DFT results

Boltzmann equation in r²SCAN run on GaNiTa [F-43m], temperature: 300 finished: orientationally averaged κ_lat at 300 K from r2SCAN = 27.5 W/(m K), lattice thermal conductivity along the least conductive direction at 300 K (BTE, r2SCAN) = 27.50 W/(m K), r2SCAN Boltzmann-transport lattice thermal conductivity anisotropy (highest/lowest direction) at 300 K = 1.00, mean relative phonon linewidth at 300 K (BTE, r2SCAN) = 0.47 %, r2SCAN BTE coherent share of κ_lat at 300 K = 0.18 %
Boltzmann equation in r²SCAN run on Be4SeO7 [F-43m], temperature: 300 finished: orientationally averaged κ_lat at 300 K from r2SCAN = 50.4 W/(m K), lattice thermal conductivity along the least conductive direction at 300 K (BTE, r2SCAN) = 50.37 W/(m K), r2SCAN Boltzmann-transport lattice thermal conductivity anisotropy (highest/lowest direction) at 300 K = 1.00, mean relative phonon linewidth at 300 K (BTE, r2SCAN) = 0.52 %, r2SCAN BTE coherent share of κ_lat at 300 K = 2.39 %
Boltzmann equation in r²SCAN run on ordered MgSe0.5S0.5 [P-4m2], temperature: 300 finished: orientationally averaged κ_lat at 300 K from r2SCAN = 20.9 W/(m K), lattice thermal conductivity along the least conductive direction at 300 K (BTE, r2SCAN) = 17.77 W/(m K), r2SCAN Boltzmann-transport lattice thermal conductivity anisotropy (highest/lowest direction) at 300 K = 1.26, mean relative phonon linewidth at 300 K (BTE, r2SCAN) = 0.70 %, r2SCAN BTE coherent share of κ_lat at 300 K = 0.39 %
Boltzmann equation in r²SCAN run on Mg2W3O8 [P63mc], temperature: 300 finished: orientationally averaged κ_lat at 300 K from r2SCAN = 19.7 W/(m K), lattice thermal conductivity along the least conductive direction at 300 K (BTE, r2SCAN) = 11.32 W/(m K), r2SCAN Boltzmann-transport lattice thermal conductivity anisotropy (highest/lowest direction) at 300 K = 2.11, mean relative phonon linewidth at 300 K (BTE, r2SCAN) = 0.70 %, r2SCAN BTE coherent share of κ_lat at 300 K = 1.00 %
Boltzmann equation in r²SCAN run on Hf7CeO16 [P2], temperature: 300 finished: orientationally averaged κ_lat at 300 K from r2SCAN = 5.9 W/(m K), lattice thermal conductivity along the least conductive direction at 300 K (BTE, r2SCAN) = 3.62 W/(m K), r2SCAN Boltzmann-transport lattice thermal conductivity anisotropy (highest/lowest direction) at 300 K = 1.99, mean relative phonon linewidth at 300 K (BTE, r2SCAN) = 1.78 %, r2SCAN BTE coherent share of κ_lat at 300 K = 9.32 %
Boltzmann equation in r²SCAN run on GaGe2Si4As [I-4], temperature: 300 finished: orientationally averaged κ_lat at 300 K from r2SCAN = 83.2 W/(m K), lattice thermal conductivity along the least conductive direction at 300 K (BTE, r2SCAN) = 76.87 W/(m K), r2SCAN Boltzmann-transport lattice thermal conductivity anisotropy (highest/lowest direction) at 300 K = 1.12, mean relative phonon linewidth at 300 K (BTE, r2SCAN) = 0.23 %, r2SCAN BTE coherent share of κ_lat at 300 K = 0.18 %
Boltzmann equation in r²SCAN run on VF2 [Pa-3], temperature: 300 (remark: without scattering by spins) finished: orientationally averaged κ_lat at 300 K from r2SCAN = 14.91 W/(m K), lattice thermal conductivity along the least conductive direction at 300 K (BTE, r2SCAN) = 14.91 W/(m K), r2SCAN Boltzmann-transport lattice thermal conductivity anisotropy (highest/lowest direction) at 300 K = 1.00
Boltzmann equation in r²SCAN run on MgLiB3C3 [P6322], temperature: 300 finished: orientationally averaged κ_lat at 300 K from r2SCAN = 33.2 W/(m K), lattice thermal conductivity along the least conductive direction at 300 K (BTE, r2SCAN) = 11.29 W/(m K), r2SCAN Boltzmann-transport lattice thermal conductivity anisotropy (highest/lowest direction) at 300 K = 3.91, mean relative phonon linewidth at 300 K (BTE, r2SCAN) = 0.82 %, r2SCAN BTE coherent share of κ_lat at 300 K = 5.72 %
Boltzmann equation in r²SCAN run on Rb2Pb2O3 [I213], temperature: 300 finished: orientationally averaged κ_lat at 300 K from r2SCAN = 1.07 W/(m K), lattice thermal conductivity along the least conductive direction at 300 K (BTE, r2SCAN) = 1.07 W/(m K), r2SCAN Boltzmann-transport lattice thermal conductivity anisotropy (highest/lowest direction) at 300 K = 1.00, mean relative phonon linewidth at 300 K (BTE, r2SCAN) = 5.86 %, r2SCAN BTE coherent share of κ_lat at 300 K = 17.29 %
Boltzmann equation in r²SCAN run on Mo3Ga4Mn2BeMgO16 [P3m1], temperature: 300 (remark: without scattering by spins) finished: orientationally averaged κ_lat at 300 K from r2SCAN = 11.5 W/(m K), lattice thermal conductivity along the least conductive direction at 300 K (BTE, r2SCAN) = 8.70 W/(m K), r2SCAN Boltzmann-transport lattice thermal conductivity anisotropy (highest/lowest direction) at 300 K = 1.48
Boltzmann equation in r²SCAN run on BeZn3Te4 [P-43m], temperature: 300 finished: orientationally averaged κ_lat at 300 K from r2SCAN = 15.6 W/(m K), lattice thermal conductivity along the least conductive direction at 300 K (BTE, r2SCAN) = 15.64 W/(m K), r2SCAN Boltzmann-transport lattice thermal conductivity anisotropy (highest/lowest direction) at 300 K = 1.00, mean relative phonon linewidth at 300 K (BTE, r2SCAN) = 0.65 %, r2SCAN BTE coherent share of κ_lat at 300 K = 1.09 %
Boltzmann equation in r²SCAN run on IrPTe [R3], temperature: 300 finished: orientationally averaged κ_lat at 300 K from r2SCAN = 31.2 W/(m K), lattice thermal conductivity along the least conductive direction at 300 K (BTE, r2SCAN) = 30.69 W/(m K), r2SCAN Boltzmann-transport lattice thermal conductivity anisotropy (highest/lowest direction) at 300 K = 1.05, mean relative phonon linewidth at 300 K (BTE, r2SCAN) = 0.19 %, r2SCAN BTE coherent share of κ_lat at 300 K = 0.15 %
Boltzmann equation in r²SCAN run on VCuK2Se2S2 [C2], temperature: 300 finished: orientationally averaged κ_lat at 300 K from r2SCAN = 0.57 W/(m K), lattice thermal conductivity along the least conductive direction at 300 K (BTE, r2SCAN) = 0.35 W/(m K), r2SCAN Boltzmann-transport lattice thermal conductivity anisotropy (highest/lowest direction) at 300 K = 2.64, mean relative phonon linewidth at 300 K (BTE, r2SCAN) = 6.78 %, r2SCAN BTE coherent share of κ_lat at 300 K = 22.64 %
Boltzmann equation in r²SCAN run on Nb4Zr4AgBa4K3O24 [P-43m], temperature: 300 finished: orientationally averaged κ_lat at 300 K from r2SCAN = 3.9 W/(m K), lattice thermal conductivity along the least conductive direction at 300 K (BTE, r2SCAN) = 3.90 W/(m K), r2SCAN Boltzmann-transport lattice thermal conductivity anisotropy (highest/lowest direction) at 300 K = 1.00, mode-averaged phonon linewidth normalized by frequency at 300 K with the r2SCAN meta-GGA = 3.4 %
Boltzmann equation in r²SCAN run on Mo3Ga4Mn2BeZnO16 [P3m1], temperature: 300 (remark: without scattering by spins) finished: orientationally averaged κ_lat at 300 K from r2SCAN = 10.7 W/(m K), lattice thermal conductivity along the least conductive direction at 300 K (BTE, r2SCAN) = 8.03 W/(m K), r2SCAN Boltzmann-transport lattice thermal conductivity anisotropy (highest/lowest direction) at 300 K = 1.50
Boltzmann equation in r²SCAN run on Zn3NF3 [Pm-3m], temperature: 300 finished: orientationally averaged κ_lat at 300 K from r2SCAN = 5.8 W/(m K), lattice thermal conductivity along the least conductive direction at 300 K (BTE, r2SCAN) = 5.76 W/(m K), r2SCAN Boltzmann-transport lattice thermal conductivity anisotropy (highest/lowest direction) at 300 K = 1.00, mean relative phonon linewidth at 300 K (BTE, r2SCAN) = 5.55 %, r2SCAN BTE coherent share of κ_lat at 300 K = 10.72 %
Boltzmann equation in r²SCAN run on PtSnS [P213], temperature: 300 finished: orientationally averaged κ_lat at 300 K from r2SCAN = 12.5 W/(m K), lattice thermal conductivity along the least conductive direction at 300 K (BTE, r2SCAN) = 12.51 W/(m K), r2SCAN Boltzmann-transport lattice thermal conductivity anisotropy (highest/lowest direction) at 300 K = 1.00, mean relative phonon linewidth at 300 K (BTE, r2SCAN) = 0.34 %, r2SCAN BTE coherent share of κ_lat at 300 K = 0.47 %
Boltzmann equation in r²SCAN run on CuPt-ordered Ga0.5Al0.5As [R3m], temperature: 300 finished: orientationally averaged κ_lat at 300 K from r2SCAN = 42.8 W/(m K), lattice thermal conductivity along the least conductive direction at 300 K (BTE, r2SCAN) = 38.16 W/(m K), r2SCAN Boltzmann-transport lattice thermal conductivity anisotropy (highest/lowest direction) at 300 K = 1.18, mean relative phonon linewidth at 300 K (BTE, r2SCAN) = 0.32 %, r2SCAN BTE coherent share of κ_lat at 300 K = 0.14 % [experiment: Ga0.5Al0.5As (alloy, F-43m): thermal conductivity = 11 W/(m K) (alloy)]
Boltzmann equation in r²SCAN run on AlYTeO6 [P312], temperature: 300 finished: orientationally averaged κ_lat at 300 K from r2SCAN = 12.6 W/(m K), lattice thermal conductivity along the least conductive direction at 300 K (BTE, r2SCAN) = 10.82 W/(m K), r2SCAN Boltzmann-transport lattice thermal conductivity anisotropy (highest/lowest direction) at 300 K = 1.24, mean relative phonon linewidth at 300 K (BTE, r2SCAN) = 0.91 %, r2SCAN BTE coherent share of κ_lat at 300 K = 1.36 %
Boltzmann equation in r²SCAN run on CuMgVO5H [P212121], temperature: 300 (remark: without scattering by spins) finished: orientationally averaged κ_lat at 300 K from r2SCAN = 1.67 W/(m K), lattice thermal conductivity along the least conductive direction at 300 K (BTE, r2SCAN) = 1.43 W/(m K), r2SCAN Boltzmann-transport lattice thermal conductivity anisotropy (highest/lowest direction) at 300 K = 1.40
Boltzmann equation in r²SCAN run on TiAlCaN3 [Cc], temperature: 300 finished: orientationally averaged κ_lat at 300 K from r2SCAN = 16.2 W/(m K), lattice thermal conductivity along the least conductive direction at 300 K (BTE, r2SCAN) = 14.79 W/(m K), r2SCAN Boltzmann-transport lattice thermal conductivity anisotropy (highest/lowest direction) at 300 K = 1.23, mean relative phonon linewidth at 300 K (BTE, r2SCAN) = 0.85 %, r2SCAN BTE coherent share of κ_lat at 300 K = 1.63 %
Boltzmann equation in r²SCAN run on Mg2CaP2 [P-3m1], temperature: 300 finished: orientationally averaged κ_lat at 300 K from r2SCAN = 8.4 W/(m K), lattice thermal conductivity along the least conductive direction at 300 K (BTE, r2SCAN) = 7.74 W/(m K), r2SCAN Boltzmann-transport lattice thermal conductivity anisotropy (highest/lowest direction) at 300 K = 1.13, mean relative phonon linewidth at 300 K (BTE, r2SCAN) = 1.09 %, r2SCAN BTE coherent share of κ_lat at 300 K = 1.33 %
Boltzmann equation in r²SCAN run on SnPb3Cs4 [P-43n], temperature: 300 finished: orientationally averaged κ_lat at 300 K from r2SCAN = 0.19 W/(m K), lattice thermal conductivity along the least conductive direction at 300 K (BTE, r2SCAN) = 0.19 W/(m K), r2SCAN Boltzmann-transport lattice thermal conductivity anisotropy (highest/lowest direction) at 300 K = 1.00, mean relative phonon linewidth at 300 K (BTE, r2SCAN) = 6.10 %, r2SCAN BTE coherent share of κ_lat at 300 K = 41.00 %
Boltzmann equation in r²SCAN run on delafossite GaCuO2, temperature: 300 finished: orientationally averaged κ_lat at 300 K from r2SCAN = 29.8 W/(m K), lattice thermal conductivity along the least conductive direction at 300 K (BTE, r2SCAN) = 23.40 W/(m K), r2SCAN Boltzmann-transport lattice thermal conductivity anisotropy (highest/lowest direction) at 300 K = 1.83, mean relative phonon linewidth at 300 K (BTE, r2SCAN) = 1.81 %, r2SCAN BTE coherent share of κ_lat at 300 K = 0.47 %
Boltzmann equation in r²SCAN run on AlSi4As [Pmn21], temperature: 300 finished: orientationally averaged κ_lat at 300 K from r2SCAN = 42.3 W/(m K), lattice thermal conductivity along the least conductive direction at 300 K (BTE, r2SCAN) = 27.87 W/(m K), r2SCAN Boltzmann-transport lattice thermal conductivity anisotropy (highest/lowest direction) at 300 K = 2.20, mean relative phonon linewidth at 300 K (BTE, r2SCAN) = 0.30 %, r2SCAN BTE coherent share of κ_lat at 300 K = 0.55 %
Boltzmann equation in r²SCAN run on Cs2CuNbTe4 [Fddd], temperature: 300 finished: orientationally averaged κ_lat at 300 K from r2SCAN = 0.41 W/(m K), lattice thermal conductivity along the least conductive direction at 300 K (BTE, r2SCAN) = 0.17 W/(m K), r2SCAN Boltzmann-transport lattice thermal conductivity anisotropy (highest/lowest direction) at 300 K = 4.41, mean relative phonon linewidth at 300 K (BTE, r2SCAN) = 6.24 %, r2SCAN BTE coherent share of κ_lat at 300 K = 22.76 %
Boltzmann equation in r²SCAN run on Li2B4O7 [I41cd], temperature: 300 finished: orientationally averaged κ_lat at 300 K from r2SCAN = 2.87 W/(m K), lattice thermal conductivity along the least conductive direction at 300 K (BTE, r2SCAN) = 2.24 W/(m K), r2SCAN Boltzmann-transport lattice thermal conductivity anisotropy (highest/lowest direction) at 300 K = 1.42, mean relative phonon linewidth at 300 K (BTE, r2SCAN) = 3.70 %, r2SCAN BTE coherent share of κ_lat at 300 K = 26.00 %
Boltzmann equation in r²SCAN run on Al4GeSiAs4 [R3m], temperature: 300 finished: orientationally averaged κ_lat at 300 K from r2SCAN = 75.9 W/(m K), lattice thermal conductivity along the least conductive direction at 300 K (BTE, r2SCAN) = 60.03 W/(m K), r2SCAN Boltzmann-transport lattice thermal conductivity anisotropy (highest/lowest direction) at 300 K = 1.40, mean relative phonon linewidth at 300 K (BTE, r2SCAN) = 0.25 %
Boltzmann equation in r²SCAN run on SnTi2Al2Si2O13 [P312], temperature: 300 finished: orientationally averaged κ_lat at 300 K from r2SCAN = 14.4 W/(m K), lattice thermal conductivity along the least conductive direction at 300 K (BTE, r2SCAN) = 10.84 W/(m K), r2SCAN Boltzmann-transport lattice thermal conductivity anisotropy (highest/lowest direction) at 300 K = 1.50, mean relative phonon linewidth at 300 K (BTE, r2SCAN) = 1.10 %, r2SCAN BTE coherent share of κ_lat at 300 K = 3.00 %
Boltzmann equation in r²SCAN run on Zn2AsN3 [Cmc21], temperature: 300 finished: orientationally averaged κ_lat at 300 K from r2SCAN = 38.0 W/(m K), lattice thermal conductivity along the least conductive direction at 300 K (BTE, r2SCAN) = 36.77 W/(m K), r2SCAN Boltzmann-transport lattice thermal conductivity anisotropy (highest/lowest direction) at 300 K = 1.09, mean relative phonon linewidth at 300 K (BTE, r2SCAN) = 1.02 %, r2SCAN BTE coherent share of κ_lat at 300 K = 0.56 %
Boltzmann equation in r²SCAN run on chalcopyrite AlCuS2 [I-42d], temperature: 300 finished: orientationally averaged κ_lat at 300 K from r2SCAN = 7 W/(m K), lattice thermal conductivity along the least conductive direction at 300 K (BTE, r2SCAN) = 6.86 W/(m K), r2SCAN Boltzmann-transport lattice thermal conductivity anisotropy (highest/lowest direction) at 300 K = 1.03, mean relative phonon linewidth at 300 K (BTE, r2SCAN) = 2.39 %, r2SCAN BTE coherent share of κ_lat at 300 K = 1.83 %
Boltzmann equation in r²SCAN run on ZrSn2O6 [Pnnm], temperature: 300 finished: orientationally averaged κ_lat at 300 K from r2SCAN = 26.9 W/(m K), lattice thermal conductivity along the least conductive direction at 300 K (BTE, r2SCAN) = 19.56 W/(m K), r2SCAN Boltzmann-transport lattice thermal conductivity anisotropy (highest/lowest direction) at 300 K = 1.92, mean relative phonon linewidth at 300 K (BTE, r2SCAN) = 1.11 %, r2SCAN BTE coherent share of κ_lat at 300 K = 3.50 %